DFT results

According to r2SCAN, the (001) surface of Ta4InSe4S4 in F-43m (15.6 Å film) has a workfunction of 4.8 eV. According to PBEsol, Ag3Ni4Co5 in Cm, #8 has a net magnetization of 0.9 μB/atom. At the MACE-MPA-0 (machine-learned potential) level, Ni2PtCoSi5 in P3m1, #156 shows a C44 of 45.18 GPa, a ν_VRH of 0.385, a longitudinal acoustic velocity (polycrystalline average) of 5.580 km s⁻¹, a shear sound speed (polycrystalline) of 2.414 km s⁻¹ and a Debye temperature derived from elastic moduli of 339.1 K. At the HSE06 level, a (11-20) slab of Al2GdSi2 in P-3m1, #164 (film thickness 8.3 Å) shows a density of states within about 0.2 eV of the Fermi energy of 0.322 states/eV per atom, a spin polarisation near the Fermi level of 18.69 % and a maximum spin magnetic moment on a single atom of 7.274 μ_B. At the SevenNet-l3i5 (machine-learned potential) level, Ag replacing Zn in ZnRhCa in C2/m, #12 (1 of 12 replaced) shows an energy of substitution of 0.6 eV. At the r2SCAN+D3(BJ)-ATM+SOC level, As substituting for Te (next to 1 Be and 3 Zn) in Be2HgZnTe4 in P3m1 (1 in 16) (remark: doubtful: it includes the strain energy of another functional's geometry) shows an energy of substitution of 0.6 eV. According to MACE-MPA-0 (machine-learned potential), RhNi5MnTa in Pmmm, #47 has a modulus of rigidity (Hill average) of 100.7 GPa, an aggregate Young's modulus Y (VRH) of 261.4 GPa, a maximum zone-centre vibrational frequency of the computational cell of 255.8 cm⁻¹, a mixing energy relative to TaMnRh6 and TaMnNi6 in the P4/mmm structure of -0.910 meV/atom, a ν_VRH of 0.298 and a longitudinal acoustic velocity (polycrystalline average) of 5.768 km s⁻¹. According to rVV10, a sheet of CaCdI4 in C2/m (2 layers) (remark: doubtful) has a conduction-band effective mass of 0.30 m₀.